wurtzite tin carbide, +1.5% biaxial strain in the (0001) plane, other dimensions held; GW (G0W0 from PBE); calculated smallest direct gap: 1.053 eV
tin(II) sulfide [P63mc, hexagonal]; rev-vdW-DF2; density ρ: 4.764 g/cc; mean distance to the closest neighbouring atom: 2.705 Å; cell length a: 3.908 Å; mean Sn-site bond distance (CN = 3): 2.705 Å [measured: SnS (Pnma): density 5.08 g/cm³ (288 to 298 K)]
WMoSi4 [C2/m], +2% uniaxial strain along [100], other dimensions held; PBEsol; mean distance to the closest neighbouring atom: 2.609 Å; minimum distance from W to its nearest neighbors: 2.611 Å; longest W bond length in the first coordination shell: 2.668 Å
LuScSi2O7 [C2/m, monoclinic], C2 order with 67% unlike pairs; WC (remark: doubtful: it includes the strain energy of another functional's geometry); ΔE relative to the C2 ordered structure (100% unlike pairs): 0.516 meV atom⁻¹